Computed values

iridium monosilicide (IrSi) [Pnma, orthorhombic], point defect Hf_Ir by PBEsol on r2SCAN geometries (remark: not checked against measurements) → dissolution energy of Hf with elemental bulk Hf and Ir as reference states 0.35 eV
hafnium (Hf) [P63/mmc, hexagonal], point defect Ni_i by RPBE on r2SCAN geometries (remark: not checked against measurements) → solution energy of Ni relative to bulk Ni 1.18 eV
iridium oxide (IrO2) [P42/mnm, tetragonal], point defect Hf_Ir, rich limits from the elemental reference phases or the onset of spontaneous vacancy formation, neglecting secondary compound phases by optB86b-vdW on r2SCAN geometries (remark: not checked against measurements) → solution energy of Hf under Ir-rich conditions, relative to bulk Hf -7.05 eV, solution energy of Hf under O-rich conditions, relative to bulk Hf -9.89 eV
molybdenum phosphide (MoP) [P-6m2, hexagonal], point defect Ir_Mo by r2SCAN (remark: not checked against measurements) → dissolution energy of Ir with elemental bulk Ir and Mo as reference states 1.68 eV
platinum dialuminide (PtAl2) [Fm-3m, cubic], point defect Mg_Pt by r2SCAN (remark: not checked against measurements) → dissolution energy of Mg with elemental bulk Mg and Pt as reference states 4.19 eV
trinickel silicide (Ni3Si) [Pm-3m, cubic], point defect Pt_Ni, rich limits from the elemental reference phases or the onset of spontaneous vacancy formation, neglecting secondary compound phases by PBEsol on r2SCAN geometries (remark: not checked against measurements) → solution energy of Pt under Ni-rich conditions, relative to bulk Pt 0.23 eV, solution energy of Pt under Si-rich conditions, relative to bulk Pt -0.48 eV
additional gallium atom in the amorphous WN matrix, seeded in the largest open-volume sites and relaxed, site-averaged by r2SCAN (remark: not checked against measurements; a learned potential made the glass; the glass settled further at some sites; an estimate, as the glass settled further at some sites) → solution energy relative to bulk Ga 0.94 eV
molybdenum mononitride (MoN) [Pnma, orthorhombic], point defect Pd_i by r2SCAN (remark: not checked against measurements; the perfect host can distort, which makes this less sure; it pushes an atom of N off its site) → solution energy of Pd relative to bulk Pd 8.09 eV
AlTi2N [P63/mmc, hexagonal], point defect Zn_i by PBEsol on r2SCAN geometries (remark: not checked against measurements) → solution energy of Zn relative to bulk Zn 1.63 eV
Mo3Al [Pm-3n], V on Al's site, rich limits set by the pure elements or spontaneous vacancies, ignoring other compounds by optB86b-vdW on r2SCAN geometries (remark: not checked against measurements) → solution energy of V under Mo-rich conditions, relative to bulk V 0.21 eV, solution energy of V under Al-rich conditions, relative to bulk V 1.12 eV
titanium diboride (TiB2) [P6/mmm, hexagonal], point defect Os_B by r2SCAN (remark: not checked against measurements; may not be converged with the cell's size) → dissolution energy of Os with elemental bulk Os and B as reference states 8.20 eV
additional cobalt atom in the amorphous GeSe matrix, total charge +3, E_F halfway between the band edges, sample mean over cells with the metal at each cell's lowest-energy site by r2SCAN (remark: not checked against measurements; a learned potential made the glass) → solution energy relative to bulk Co 0.68 eV, solution energy (atomic Co reference) -3.95 eV
additional hafnium atom in the amorphous TiN matrix, seeded in the largest open-volume sites and relaxed, site-averaged by RPBE on r2SCAN geometries (remark: not checked against measurements; a learned potential made the glass; an estimate, as the glass settled further at some sites) → solution energy relative to bulk Hf -0.50 eV
additional molybdenum atom in the amorphous Na2Si2O5 matrix, total charge +2, E_F halfway between the band edges, sample mean over cells with the metal at each cell's lowest-energy site by r2SCAN (remark: not checked against measurements; a learned potential made the glass) → solution energy relative to bulk Mo 2.14 eV, solution energy (atomic Mo reference) -3.48 eV
Al3Ru2 [I4/mmm, tetragonal], point defect Nb_Al, lowest-energy inequivalent site, rich limits bounded by the elemental phases or spontaneous vacancy formation, competing compounds not considered by PBEsol on r2SCAN geometries (remark: not checked against measurements) → solution energy of Nb under Ru-rich conditions, relative to bulk Nb -0.98 eV, solution energy of Nb under Al-rich conditions, relative to bulk Nb 0.14 eV
additional molybdenum atom in the amorphous GeSe matrix, charge state q = 0, lowest-energy site per supercell, averaged over supercells by DD-PBE0 on r2SCAN geometries (remark: not checked against measurements; a learned potential made the glass) → solution energy (atomic Mo reference) -5.40 eV
HfC [Fm-3m], In on C's site, rich limits set by the pure elements or spontaneous vacancies, ignoring other compounds by r2SCAN (remark: not checked against measurements) → solution energy of In under Hf-rich conditions, relative to bulk In 5.38 eV, solution energy of In under C-rich conditions, relative to bulk In 6.83 eV
tungsten (W) [Pm-3n, cubic], point defect Mo_W, most favorable crystallographically distinct site by r2SCAN (remark: not checked against measurements) → solution energy of Mo relative to bulk Mo 0.08 eV
TiC [Fm-3m], Re on Ti's site by PBEsol on r2SCAN geometries (remark: not checked against measurements) → dissolution energy of Re with elemental bulk Re and Ti as reference states 1.73 eV
additional beryllium atom in the amorphous Ni50Ta50 matrix, seeded in the largest open-volume sites and relaxed, site-averaged by r2SCAN (remark: not checked against measurements; a learned potential made the glass) → solution energy relative to bulk Be -0.13 eV, saddle-point solution energy of the lowest-barrier hop vs. bulk Be 1.14 eV
additional lithium atom in the amorphous MoN matrix, seeded in the largest open-volume sites and relaxed, site-averaged by RPBE on r2SCAN geometries (remark: not checked against measurements; a learned potential made the glass; the glass settled further at some sites) → solution energy relative to bulk Li -0.73 eV
Nb4N3 [I4/mmm, tetragonal], point defect Li_Nb, lowest-energy inequivalent site, rich limits bounded by the elemental phases or spontaneous vacancy formation, competing compounds not considered by PBEsol on r2SCAN geometries (remark: not checked against measurements) → solution energy of Li under Nb-rich conditions, relative to bulk Li 0.39 eV, solution energy of Li under N-rich conditions, relative to bulk Li -1.64 eV
dititanium nitride (Ti2N) [P42/mnm, tetragonal], point defect S_i, most stable site, S replaces N and kicks it off its lattice site, S bonded to 6 Ti, displaced N off-lattice, S referenced to S2 gas by PBEsol on rescaled r2SCAN geometries (remark: not checked against measurements; the lowest interstitial has a host atom off its site, which may take a high barrier to reach; in the undisturbed crystal it would dissolve less, bind to vacancies more strongly and perhaps move faster) → solution energy without ZPE correction -1.02 eV, heat of solution with the ZPE correction calculated in r2SCAN -0.96 eV
rhodium silicide (RhSi) [Pnma, orthorhombic], interstitial vanadium by RPBE on r2SCAN geometries (remark: not checked against measurements) → solution energy of V relative to bulk V 2.89 eV
Al3Ni2 [P-3m1, trigonal], Cl trapped at a vacancy of Ni, Cl coordinated by 4 Al, vacancy formation energy included, Cl referenced to Cl2 gas and removed Ni to elemental Ni by PBEsol on rescaled r2SCAN geometries (remark: not checked against measurements) → solution energy without ZPE correction 2.41 eV, heat of solution with the ZPE correction calculated in r2SCAN 2.44 eV
Zr2Al2O7 glass, one Ne atom, lowest-energy solute site in one amorphous cell, centred 2.55 Å from the nearest atom of the solute-free host, minimum solute–host separation r(Ne–O) = 2.59 Å by rev-vdW-DF2 on r2SCAN+rVV10 geometries (remark: not checked against measurements; a learned potential made the glass) → gas insertion energy E_ins (w.r.t. the free gas, negative for binding) 0.32 eV
niobium nitride (NbN) [P-6m2, hexagonal], point defect Y_Nb, rich limits from the elemental reference phases or the onset of spontaneous vacancy formation, neglecting secondary compound phases by r2SCAN (remark: not checked against measurements) → solution energy of Y under Nb-rich conditions, relative to bulk Y 1.35 eV, solution energy of Y under N-rich conditions, relative to bulk Y -1.30 eV
zirconium nitride (ZrN) [Fm-3m, cubic], point defect Ga_i by PBEsol on r2SCAN geometries (remark: not checked against measurements; it pushes an atom of N off its site) → solution energy of Ga relative to bulk Ga 8.26 eV
Ta4N5 [I4/m, tetragonal], point defect W_Ta by RPBE on r2SCAN geometries (remark: not checked against measurements) → dissolution energy of W with elemental bulk W and Ta as reference states 2.09 eV
ScAl [Pm-3m], In on Al's site, rich limits set by the pure elements or spontaneous vacancies, ignoring other compounds by r2SCAN (remark: not checked against measurements) → solution energy of In under Sc-rich conditions, relative to bulk In -0.88 eV, solution energy of In under Al-rich conditions, relative to bulk In 0.11 eV
an extra Co atom in amorphous TiSi2O6, charge +3, Fermi level at mid-gap, mean over cells' lowest sites by r2SCAN (remark: not checked against measurements; a learned potential made the glass) → solution energy relative to bulk Co 1.83 eV, solution energy (atomic Co reference) -2.79 eV
tantalum nitride (TaN) [P-6m2, hexagonal], P trapped at a vacancy of Ta, vacancy creation plus P insertion beside 2 N, PH3 dissociating to supply P and give off H2, removed Ta at the pure element's chemical potential by r2SCAN (remark: not checked against measurements) → solution energy without ZPE correction 5.36 eV, ZPE-corrected solution energy 5.16 eV